Computed values

compound & system & method & remark & binding energy Eb of the chlorine 2p3/2 level with respect to the vacuum level of the surface without adsorbates (calibrated to one measured line) [eV] \\
\hline
α-cristobalite SiO2(101) surface with 4.9 F atoms per nm² & Cl atom (bonded to Hf; one of 4 alike) of intact adsorbed HfCl4, adsorbed at an areal density of 0.61/nm² & HSE06 ΔSCF on r2SCAN+rVV10 geometries & its lab check passed, but had no case like this & 205.34 \\